{"compound": "gas-phase reaction of NiCl2 with CH3CH(CH3)OH giving Ni(CH3CH(CH3)O)Cl and HCl", "method": "ωB97X-D3(BJ)", "Ni-O distance (new bond, first product) [angstrom]": 1.70, "Ni–O Mayer bond order in the first product (new bond)": 1.09, "Hirshfeld charge of Ni in the first product [e]": 0.39, "r(H–Cl) for the bond formed in the second product [angstrom]": 1.28, "Mayer's bond order for the new hydrogen-chlorine bond in the second-listed product": 0.99}
{"compound": "transition state of the gas-phase ligand exchange Ni(acac)2 + Al(CH3)2Cl → Ni(acac)Cl + Al(acac)(CH3)2", "system": "triplet path, step 2 of 2; acac: acetylacetonate", "method": "ωB97X-D3(BJ)", "distance between the Ni and O atoms whose bond is broken in the reaction [angstrom]": 1.98, "Ni-O Mayer bond order (bond broken by the reaction)": 0.76, "distance between the Al and Cl atoms whose bond is broken in the reaction [angstrom]": 2.51, "Al-Cl Mayer bond order (bond broken by the reaction)": 0.51, "Ni–Cl separation for the bond created by the reaction [angstrom]": 2.32, "MBO(Ni–Cl) for the bond formed during the reaction": 0.58}
{"compound": "gas-phase ligand exchange Ni(acac)2 + AlI3 → Ni(acac)I + Al(acac)I2", "system": "acac: acetylacetonate", "method": "ωB97X-D3(BJ)", "remark": "a ground state's spin is unsure", "reacting Ni-O bond length in reactant 1 [angstrom]": 1.93, "Mayer bond order of the first reactant's reacting nickel–oxygen bond": 1.03, "first reactant's Hirshfeld charge on nickel [e]": 0.42}
{"compound": "the reactant complex of the gas-phase protolysis Ni(acac)2 + CH3CH(CH3)OH → Ni(CH3CH(CH3)O)(acac) + Hacac", "system": "triplet; Hacac: acetylacetone (enol), acac: acetylacetonate", "method": "ωB97X-V", "distance between the Ni and O atoms whose bond is broken in the reaction [angstrom]": 1.98, "Ni-O Mayer bond order (bond broken by the reaction)": 0.87, "distance between the H and O atoms whose bond is broken in the reaction [angstrom]": 0.97, "H-O Mayer bond order (bond broken by the reaction)": 0.93, "Ni–O separation for the bond created by the reaction [angstrom]": 2.14, "MBO(Ni–O) for the bond formed during the reaction": 0.29}